Computed values

According to PBEsol+D3(BJ), RbKIn₂Sb₂H₂ (Pm) (remark: doubtful: it includes the strain energy of another functional's geometry) has an energy of mixing from KInSbH and RbInSbH in the R3m structure of 0.198 meV/atom.